Computed values

According to PBEsol, LiZrRuAs [F-43m] has an elastic constant C44 of 87.34 GPa, a Hill-averaged Poisson ratio of 0.315, a polycrystalline longitudinal elastic wave velocity vl of 5.556 km s⁻¹, a transverse elastic wave velocity in the polycrystal of 2.887 km s⁻¹ and a Debye temperature from elastic constants of 393.2 K. According to mBEEF, Ag3CuCl4 [I-42m] has a formation energy of -0.61 eV atom⁻¹. At the r2SCAN+rVV10 level, Sn2SSeTe2 [P3m1] ((0001) plane strained biaxially by -1%) shows a mean density of states in a window of roughly ±0.2 eV centred on EF of 0.217 states/eV per atom, an energy relative to the unstrained structure of 1.971 meV per atom and a direction-averaged in-plane stress σip (positive for tension) of -1.026 GPa. According to PBEsol, HfV5Sn2 [P-4m2] (remark: without LO-TO splitting) has a maximum zone-center phonon frequency (no LO-TO splitting) of 293 cm^-1. At the vdW-DF-cx level, PS2 [C2] (remark: doubtful: it relaxed to a cell whose proportions differ from the given one's by over 8%) shows a volume per atom of 20.6 Å^3/atom. At the HSE06 level, BeHg3Te3S [R3m] shows a calculated band-gap energy of 0.97 eV. According to HSE06+D3(BJ), InSbSSe2 [P3m1] has an elastic constant C13 of 23.12 GPa, an elastic constant C33 of 57.49 GPa, an elastic constant C44 of 14.49 GPa and a Hill-averaged Poisson ratio of 0.307. At the HISS level, Sn3NO4F3 [R3] (remark: without LO-TO splitting) shows a maximum zone-center phonon frequency (no LO-TO splitting) of 1492 cm^-1. At the HSE06 level, iron orthoniobate (FeNbO4) [Cmmm] (remark: not the ground state) shows a Debye temperature from elastic constants of 657.8 K. According to HSE06, HfTaNb [I4mm] (remark: without LO-TO splitting) has a maximum zone-center phonon frequency (no LO-TO splitting) of 190 cm^-1. According to PET-OMat-S (machine-learned potential), NbBiO5 [P4/n] has a volume per atom of 14.8 Å^3/atom. According to PBEsol, Cd5Hg3S8 [P3m1] (remark: without LO-TO splitting) has a maximum zone-center phonon frequency (no LO-TO splitting) of 292 cm^-1.